Simulation summary

crystal & system & method & remark & result \\
\hline
a-Si$_3$N$_4$ surface bearing 4.3 NH$_2$ groups and 4.3 NH groups per nm² & reaction N-H* + Ru(EtCp)2 → N-Ru(EtCp)* + EtCpH (Ru(EtCp)2 = bis(ethylcyclopentadienyl)ruthenium) at a full inhibitor layer of benzoic acid (bound by PhCOOH + NH2* → C7H5O2* + NH3; 4.3 per nm²), less one molecule per cell,, 1.16 nm² supercell & HSE06-D3(BJ)//r2SCAN+rVV10 & not checked against measurements; from a constrained structure, not a true saddle; its edge-sharing tetrahedra may be unusually reactive; one patch of a glass that a learned potential made; the slab has a lower form & transition-state energy referenced to the reactants at infinite separation 4.89 eV; activation energy from the adsorbed state 5.73 eV; inhibitor-induced shift in transition-state energy (inhibited minus uninhibited surface, each at its best site) 3.22 eV \\
amorphous organosilicate dielectric (SiCOH) with a CH$_2$ bridge fraction of 0.25 (model composition Si$_{32}$C$_{16}$O$_{48}$H$_{32}$) & reaction Si-C + NH3 → Si-NH2 + H-C of one molecule with one Si-C bond, attack at the Si of one SiO2C2 unit, 1.87 Å bond taken as typical, leaving C attached to 2 H and 2 Si at 108°, 108° and 120° to this bond & r2SCAN+rVV10 & barely checked against measurements; the glass is a bond-switching model; probably about 0.2 eV too low, to judge by coupled cluster on molecules & saddle-point energy (isolated molecule + pristine glass taken as zero) 2.33 eV; barrier height from the molecule's lowest-energy configuration adjacent to the bond 2.60 eV \\
OH-terminated amorphous SiO$_2$ (4.1 OH nm⁻²) & reaction [C4H9O3P]H* + Hf(MeCp)2Me(OMe) → [C4H9O3P]Hf(MeCp)2(OMe)* + CH4 (Hf(MeCp)2Me(OMe) = methoxo(methyl)bis(methylcyclopentadienyl)hafnium) at a full inhibitor layer of butylphosphonic acid (bound by BuPO3H2 + OH* → PC4H10O3* + H2O; 3.4 per nm²), 1.45 nm² supercell & ωB97M-V//r2SCAN+rVV10 & not checked against measurements; one patch of a glass that a learned potential made; the slab has a lower form; the top may be a constrained point on the way into the layer & transition-state energy referenced to the reactants at infinite separation 0.21 eV \\
clean W(110) & reaction Hf(NEtMe)4 → C12H31HfN4* + H* (by C-H scission; Hf(NEtMe)4 = tetrakis(ethylmethylamido)hafnium) at a full inhibitor layer of acetic acid (bound by AcOH → C2H3O2* + ½ H2; 7.4 per nm²), less one molecule per cell,, 1.48 nm² supercell & optB88-vdW//r2SCAN+rVV10 & not checked against measurements; an unconfirmed saddle & transition-state energy referenced to the reactants at infinite separation 1.32 eV; activation energy from the adsorbed state 2.10 eV; inhibitor-induced shift in transition-state energy (inhibited minus uninhibited surface, each at its best site) 4.04 eV \\
clean Ru(0001) & reaction HfCl4 → HfCl3* + Cl* at a full inhibitor layer of trichloro(propyl)silane (bound by Si(nPr)Cl3 → SiC3H7Cl* + 2 Cl*; 1.3 per nm²), less one molecule per cell,, 1.57 nm² supercell & r2SCAN+rVV10 & not checked against measurements; an unconfirmed saddle; the inhibitors move aside, over an unknown barrier & transition-state energy referenced to the reactants at infinite separation -2.86 eV; activation energy from the adsorbed state 0.14 eV; inhibitor-induced shift in transition-state energy (inhibited minus uninhibited surface, each at its best site) -0.04 eV \\
bare TiN(100) & reaction MoCl5 → MoCl4* + Cl* at a full inhibitor layer of thiophene (bound by thiophene → C4H3S* + ½ H2; 3.9 per nm²), less one molecule per cell,, 1.78 nm² cell & r2SCAN+rVV10 & not checked against measurements; its electronic state is in doubt & transition-state energy referenced to the reactants at infinite separation -3.72 eV; inhibitor-induced shift in transition-state energy (inhibited minus uninhibited surface, each at its best site) 1.91 eV; E(adsorbed products) − E(separated reactants) -4.42 eV \\
a-SiC:H (42 at.% H, Si$_{40}$C$_{44}$H$_{60}$) & reaction Si-H + HCl → Si-Cl + H2 of one molecule with one Si-H bond, single representative bond, r = 1.48 Å, attacked Si: r(Si-H) = 1.48 Å, r(Si-C) = 1.85/1.87/1.89 Å, leaving H: bound to 1 Si & PBE0-D3(BJ) on r2SCAN+rVV10 geometries & barely checked against measurements; the glass is a bond-switching model; probably about 0.2 eV too low, to judge by coupled cluster on molecules & saddle-point energy (isolated molecule + pristine glass taken as zero) 1.66 eV; barrier height from the molecule's lowest-energy configuration adjacent to the bond 1.67 eV \\
clean Mo(110) & reaction Mo(NMe2)4 → Mo(NMe2)3* + NMe2* (Mo(NMe2)4 = tetrakis(dimethylamido)molybdenum) at a full inhibitor layer of acetic acid (bound by AcOH → C2H3O* + O* + ½ H2; 3.9 per nm²), less one molecule per cell,, 1.54 nm² supercell & r2SCAN+rVV10 & not checked against measurements & transition-state energy referenced to the reactants at infinite separation -1.44 eV; inhibitor-induced shift in transition-state energy (inhibited minus uninhibited surface, each at its best site) 2.84 eV; E(adsorbed products) − E(separated reactants) -2.03 eV \\
OH-terminated amorphous TiO$_2$ (4.1 OH nm⁻²) & reaction Ru(tmm)(CO)3 → Ru(tmm)(CO)2* + CO (Ru(tmm)(CO)3 = tricarbonyl(trimethylenemethane)ruthenium) at a full inhibitor layer of aniline (bound by aniline + OH* → C6H6N* + H2O; 2.7 per nm²), 1.46 nm² supercell & r2SCAN+rVV10 & not checked against measurements; from a constrained structure, not a true saddle; one patch of a glass that a learned potential made & transition-state energy referenced to the reactants at infinite separation 0.78 eV; activation energy from the adsorbed state 1.70 eV; inhibitor-induced shift in transition-state energy (inhibited minus uninhibited surface, each at its best site) -0.20 eV \\
Si$_{52}$N$_{56}$H$_{16}$ supercell representing Si-rich amorphous SiN:H with 13 at% H & reaction Si-H + HF → Si-F + H2 of one molecule with one Si-H bond, averaged over 3 representative bonds & r2SCAN on r2SCAN+rVV10 geometries & barely checked against measurements; the glass is a bond-switching model; probably about 0.2 eV too low, to judge by coupled cluster on molecules & saddle-point energy (isolated molecule + pristine glass taken as zero) 1.34 eV; barrier height from the molecule's lowest-energy configuration adjacent to the bond 1.54 eV \\
OH-covered wurtzite CoO(0001) (5.7 bridging OH/nm²) as a model for the native oxide on Co & reaction [C5H7O2]* + Ru(tmm)(CO)3 → [C5H7O2]Ru(tmm)(CO)2* + CO (Ru(tmm)(CO)3 = tricarbonyl(trimethylenemethane)ruthenium) at a full inhibitor layer of acetylacetone (enol) (bound by Hacac + OH* → C5H7O2* + H2O; 2.8 per nm²), 1.40 nm² supercell & HSE06-D3(BJ)//r2SCAN+rVV10 & not checked against measurements; from a constrained structure, not a true saddle; other bonds change too & transition-state energy referenced to the reactants at infinite separation 4.31 eV; activation energy from the adsorbed state 4.84 eV \\
borosilicate glass with four B to 15 Si (modelled as Si30B8O72) & reaction B-O + NH3 → B-NH2 + H-O of one molecule with one B-O bond, at one 1.36 Å bond picked for a low transition state, with the attacked B bonded to 3 O, and the leaving O to 1 B and 1 Si at an angle of 141° to the bond & PBE0-D3(BJ) on r2SCAN+rVV10 geometries & barely checked against measurements; the glass is a bond-switching model; probably about 0.2 eV too low, to judge by coupled cluster on molecules & saddle-point energy (isolated molecule + pristine glass taken as zero) 0.32 eV; barrier height from the molecule's lowest-energy configuration adjacent to the bond 1.40 eV \\
a-Si$_2$N$_2$O (NH$_2$: 1.7 nm⁻², OH: 3.4 nm⁻², NH: 3.4 nm⁻²) & reaction O-H* + MoCl5 → O-MoCl4* + HCl at a full inhibitor layer of (dimethylamino)trimethylsilane (bound by SiMe3(NMe2) + H* → SiC3H9* + C2H7N; 2.5 per nm²), less one molecule per cell,, 1.18 nm² supercell & optB88-vdW//r2SCAN+rVV10 & not checked against measurements; an unconfirmed saddle; its edge-sharing tetrahedra may be unusually reactive; one patch of a glass that a learned potential made; the slab has a lower form & transition-state energy referenced to the reactants at infinite separation -0.31 eV; activation energy from the adsorbed state 0.59 eV; inhibitor-induced shift in transition-state energy (inhibited minus uninhibited surface, each at its best site) 0.64 eV \\
hydroxylated m-ZrO$_2$($\bar{1}$11) surface (4.5 bridging OH/nm²) & reaction O-H* + HfCpCl3 → O-HfCl3* + CpH (HfCpCl3 = trichloro(cyclopentadienyl)hafnium), 1.33 nm² supercell & optB88-vdW//r2SCAN+rVV10 & r2SCAN+rVV10 missed its lab check on barriers; a higher saddle may lie on the way & transition-state energy referenced to the reactants at infinite separation -1.71 eV \\
OH-terminated amorphous HfO$_2$ (6.7 OH nm⁻²) & reaction O-H* + HfCp(NMe2)3 → O-Hf(C5H5)(NMe2)2* + HNMe2 (HfCp(NMe2)3 = (cyclopentadienyl)tris(dimethylamido)hafnium) at a full inhibitor layer of benzenethiol (bound by PhSH + OH* → C6H5S* + H2O; 4.2 per nm²), 1.19 nm² supercell & r2SCAN+rVV10 & not checked against measurements; a higher saddle may lie on the way; a surface atom is drawn up, over an unknown barrier; an unconfirmed saddle; one patch of a glass that a learned potential made & transition-state energy referenced to the reactants at infinite separation 2.44 eV; activation energy from the adsorbed state 3.26 eV; inhibitor-induced shift in transition-state energy (inhibited minus uninhibited surface, each at its best site) 4.17 eV \\
clean Co(0001) & reaction Ru(EtCp)2 → Ru(EtCp)* + EtCp* (Ru(EtCp)2 = bis(ethylcyclopentadienyl)ruthenium) at a full inhibitor layer of butanethiol (bound by BuSH → C4H9S* + ½ H2; 6.1 per nm²), 1.47 nm² supercell & optB88-vdW//r2SCAN+rVV10 & not checked against measurements; a surface atom is drawn up, over an unknown barrier; the top may be a constrained point on the way into the layer & transition-state energy referenced to the reactants at infinite separation 4.07 eV; inhibitor-induced shift in transition-state energy (inhibited minus uninhibited surface, each at its best site) 4.52 eV \\
Cl-covered Ge(111) & reaction SiH2(g) + Cl* → SiH2Cl* (insertion in a surface bond) at a surface Ge atom, 1.25 nm² cell & r2SCAN+rVV10 & not checked against measurements; a barrierless path may exist; a structure isn't fully relaxed; other bonds change too; the products lie above the transition state; the saddle covers only part of the step & apparent barrier referenced to separated reactants -2.08 eV \\
disordered RuO$_2$ on Ru(0001) with an OH density of 3.8 nm⁻² (ruthenium native-oxide model) & reaction O-[C3H9Si]* + Ru(EtCp)2 → O-Ru(EtCp)* + [C3H9Si]EtCp (Ru(EtCp)2 = bis(ethylcyclopentadienyl)ruthenium) at a full inhibitor layer of (dimethylamino)trimethylsilane (bound by SiMe3(NMe2) + H* → SiC3H9* + C2H7N; 2.5 per nm²), 1.57 nm² supercell & r2SCAN+rVV10 & not checked against measurements; from a constrained structure, not a true saddle; one patch of a glass that a learned potential made & transition-state energy referenced to the reactants at infinite separation 3.69 eV; activation energy from the adsorbed state 4.40 eV \\
OH-terminated amorphous Ta$_2$O$_5$ (4.7 OH nm⁻²) & reaction O-H* + HfCpCl3 → O-Hf(C5H5)Cl2* + HCl (HfCpCl3 = trichloro(cyclopentadienyl)hafnium), 1.27 nm² supercell & r2SCAN+rVV10 & this method missed its lab check on barriers; one patch of a glass that a learned potential made; other bonds change too; the slab has a lower form & transition-state energy referenced to the reactants at infinite separation -1.04 eV \\
2×1-reconstructed clean Si(001) & reaction NH3(g) → NH2* + H* (dissociative adsorption) at the two atoms of one dimer (bare Ge and bare Ge), 2.36 nm² surface cell & rev-vdW-DF2//r2SCAN+rVV10 & r2SCAN+rVV10 missed its lab check on barriers & apparent barrier referenced to separated reactants 0.27 eV; backward reaction barrier 1.03 eV \\
amorphous SiOCN with 11 at.% H (Si$_{40}$O$_{40}$N$_{18}$C$_{10}$H$_{14}$ model) & reaction Si-N + NH3 → Si-NH2 + H-N of one molecule with one Si-N bond, averaged over 3 representative bonds & PBE0-D3(BJ) on r2SCAN+rVV10 geometries & barely checked against measurements; the glass is a bond-switching model; probably about 0.2 eV too low, to judge by coupled cluster on molecules; at some sites the attacked bond doesn't fully break; at some sites a higher saddle may lie on the way & saddle-point energy (isolated molecule + pristine glass taken as zero) 2.72 eV \\
amorphous Al2O3 with 7.2 OH per nm² & reaction Hf(OiPr)4 → Hf(OiPr)3* + OiPr* (Hf(OiPr)4 = tetraisopropoxohafnium), 2.22 nm² cell & rev-vdW-DF2//r2SCAN+rVV10 & r2SCAN+rVV10 missed its lab check on barriers; a higher saddle may lie on the way; an unconfirmed saddle; one patch of a glass that a learned potential made; other bonds change too; the saddle may be that of another motion; the slab has a lower form & transition-state energy referenced to the reactants at infinite separation -2.16 eV \\
amorphous Si$_{40}$O$_{70}$ (SiOₓ, x = 1.75) & reaction Si-O + HF → Si-F + H-O of one molecule with one Si-O bond, site selected as typical, Si–O distance 1.62 Å, first shell of 4 O for the attacked Si and 2 Si for the leaving O, Si–O–Si = 125° & PBE0-D3(BJ) on r2SCAN+rVV10 geometries & barely checked against measurements; the glass is a bond-switching model; probably about 0.2 eV too low, to judge by coupled cluster on molecules; the attacked bond doesn't fully break & saddle-point energy (isolated molecule + pristine glass taken as zero) 0.99 eV; barrier height from the molecule's lowest-energy configuration adjacent to the bond 1.38 eV \\
MgAl$_2$O$_4$ in non-crystalline form & reaction Mg-O + H2O → Mg-OH + H-O of one molecule with one Mg-O bond, at one typical 2.05 Å bond of the attacked MgO5 unit, leaving-group O attached to 3 Al and 1 Mg, its other bonds at 96°, 111° and 114° to this one & PBE0-D3(BJ) on r2SCAN+rVV10 geometries & barely checked against measurements; a learned potential made the glass; other bonds change too; probably about 0.2 eV too low, to judge by coupled cluster on molecules; the search is unsure in glasses with a metal; the attacked bond doesn't fully break & saddle-point energy (isolated molecule + pristine glass taken as zero) 0.70 eV \\
fluorosilicate glass (SiOF) with 7 atomic percent fluorine (model composition Si$_{36}$F$_8$O$_{68}$) & reaction Si-O + H2 → Si-H + H-O of one molecule with one Si-O bond, one bond picked for low TS energy, r = 1.62 Å, attacked Si coordination: 1 F + 3 O, leaving O coordination: 2 Si, angle at leaving atom: 135° & r2SCAN on r2SCAN+rVV10 geometries & barely checked against measurements; the glass is a bond-switching model; probably about 0.2 eV too low, to judge by coupled cluster on molecules & saddle-point energy (isolated molecule + pristine glass taken as zero) 2.41 eV; barrier height from the molecule's lowest-energy configuration adjacent to the bond 2.44 eV \\